{"compound": "one adsorbed Ni atom on the bare (110) surface of GaAs", "method": "HSE06//r²SCAN+rVV10", "remark": "the same calculation in r2SCAN+rVV10 missed its lab check on barriers; the adatom is metastable, as it's lower once it enters or rearranges the surface; it may sink or react before it hops", "minimum activation energy for surface diffusion by hopping [eV]": 0.447}